DFT results

When the Ta-decorated Σ3(111)/[1-10] coherent twin GB in fcc-Ir (occupying Ir lattice sites, 5.21 solutes per nm²) is calculated with r2SCAN + Landauer transport (remark: this method missed its lab check on pure metals' clean boundaries; may not be converged), the specific resistance added to the clean boundary's is 0.305 fΩ m², the specific resistance is 0.403 fΩ m², the mean electron reflection probability is 43.3 % and the Landauer conductance per area is 1.075 ×10¹⁵ S/m². When Ag at the Σ5 (001) twist grain boundary in bcc Mo (substituting for Mo, 2.01 solute atoms per nm²) is calculated with LAK + Landauer transport (remark: the same calculation in r2SCAN missed its lab check on pure metals' clean boundaries; may not be converged), the specific resistance added to the clean boundary's is 0.17 fΩ m², the specific resistance is 1.36 fΩ m², the mean electron reflection probability is 61.9 % and the Landauer conductance per area is 0.4561 ×10¹⁵ S/m².